| Formula | Symmetry | Functional | Remark | Result |
|---|---|---|---|---|
| Ag2B | Pnnm | r2SCAN | doubtful: it relaxed to a cell whose proportions differ from the given one's by over 8%; without LO-TO splitting | highest optical phonon frequency at Γ 474 cm⁻¹ |
| cubic TaIrSi | No. 216 | MS2 | - | calculated energy gap 0.80 eV |